Computed values

1. (11-20) hexagonal RuCo2Ni surface (space group P-6m2, No. 187), 6.4 Å thick film: HSE06 (remark: doubtful: the run may have ended in a false, metastable or unconverged electronic or spin state) largest atomic spin magnetic moment 2.225 μB